DFT results

Ti4Nb2In2C (I4/mmm, No. 139)
functional: r2SCAN
interband imaginary permittivity ε″ at 0.5 eV: 32
interband imaginary permittivity ε″ at 0.75 eV: 34
interband imaginary permittivity ε″ at 1 eV: 32
interband imaginary permittivity ε″ at 1.25 eV: 31
interband imaginary permittivity ε″ at 1.5 eV: 25
interband imaginary permittivity ε″ at 2 eV: 21

Rb3NaAu2Sb2 (Pm, No. 6)
functional: r2SCAN+rVV10
shortest Au–Sb distance: 2.65 angstrom
shortest Na–Au distance: 3.45 angstrom
shortest Rb–Sb distance: 3.52 angstrom
shortest Rb–Na distance: 3.57 angstrom
shortest Rb–Au distance: 3.58 angstrom

Cu2AuSiSe4 (I-42m, No. 121)
functional: r2SCAN
average QTAIM charge of Cu: 0.47 e
average QTAIM charge of Au: 0.08 e
average QTAIM charge of Si: 2.06 e
average QTAIM charge of Se: -0.77 e

C13H13N3O2 (P21)
functional: r2SCAN+rVV10
C 2p PDOS per atom integrated over occupied states: 2.8
centroid of the occupied C 2p PDOS (E_VBM = 0): -4.93 eV
H 1s PDOS per atom integrated over occupied states: 0.7
centroid of the occupied H 1s PDOS (E_VBM = 0): -5.77 eV
O 2p PDOS per atom integrated over occupied states: 4.4
centroid of the occupied O 2p PDOS (E_VBM = 0): -3.65 eV